Calculated properties

formula	system	theory	remark	log10 defect diffusivity (cm²/s), 100 °C, E$_{F}$ at conduction band minimum, trapping at q = -1	log10 defect diffusivity (cm²/s), 200 °C, E$_{F}$ at conduction band minimum, trapping at q = -1	log10 defect diffusivity (cm²/s), 300 °C, E$_{F}$ at conduction band minimum, trapping at q = -1	log10 defect diffusivity (cm²/s), 400 °C, E$_{F}$ at conduction band minimum, trapping at q = -1
interstitial H in amorphous Ga-Zn-O with an Ga/Zn atomic ratio of 1/5	number of atoms: 150, sample index: 1	r2SCAN + transition-state theory	a learned potential made the glass; the activation energy is too high, to judge by measurements	-18.4	-14.7	-12.2	-10.6